trigonal Ni2Al3 (P-3m1), D5₁₃, tension along [0001] with the transverse and shear stresses relaxed to zero / DFT (r2SCAN) / d_min(Ni–Al) at peak stress (neighbor pairs of the unstrained lattice): 2.38 Å / longest Ni-Al distance at maximum stress among pairs that are neighbours in the undeformed lattice: 3.11 Å / shortest interatomic distance d(Al–Al) at the highest stress for pairs that were neighbours before straining: 2.97 Å / max. Al-Al interatomic distance at max. stress (zero-strain neighbor list): 2.98 Å / shortest interatomic distance d(Ni–Ni) at the highest stress for pairs that were neighbours before straining: 2.82 Å / max. Ni-Ni interatomic distance at max. stress (zero-strain neighbor list): 2.82 Å